Q: What does rev-vdW-DF2 give for the elementary step Hf(N(CH3)2)4(NH3)* → Hf(N(CH3)2)4* + NH3* on the Hf/N-terminated HfN(100) surface?
A: The length of the breaking Hf-N bond in the transition state is 3.48 Å, the imaginary frequency of the transition state (magnitude, rigid slab) is 76 cm-1, the q_ads(TS), net Bader charge is -0.79 e and the ΔE_ZPE‡ for the forward reaction is -0.07 eV.